With DFT (r2SCAN), we obtain for an O atom (neighbours Ga at 2.04 Å (which has 5 O), In at 2.08 Å (5 O), Zn at 2.17 Å (5 O), In at 2.21 Å (5 O); 3.84 Å from the defect) at an O vacancy holding one H (charge +1; as H on metal; the missing O was bonded to 2 In and 1 Ga; nearest metals Ga at 1.9 Å, In at 2.3 Å, In at 2.6 Å, Zn at 2.8 Å and In at 3.1 Å) in melt-quenched amorphous InGaZnO4 (quench rate 270 K/ps) (remark: not checked against measurements; a learned potential made the glass; without the cell's charged background, about 0.2 eV higher per unit of positive charge; with the core hole its sign may differ) an initial-state O 1s binding-energy shift (relative to its element's mean in the defect-free film) of 0.19 eV and an initial-state O 1s binding-energy shift (relative to the same atom without the defect) of 0.45 eV.